Simulation summary

triclinic C₈H₆BrCl₃O (space group #2); r2SCAN+rVV10 shifted to the HSE06 gap; E_onset (direct absorption, α = 1/μm): 4.78 eV; calculated absorption threshold measured from the band-gap energy: 0.08 eV; E_onset (direct absorption, α = 10/μm): 4.88 eV; α_dir(589 nm): 0.00 per μm; maximum theoretical PV efficiency for a 0.5-micrometer-thick absorber (direct absorption only): 0.0 %
orthorhombic SrPdZn₂Sn (space group #44); r2SCAN meta-GGA; hyperbolic window width: 0.00 eV; mean imaginary dielectric constant ε₂ due to interband transitions at wavelengths of 800 to 2500 nm: 27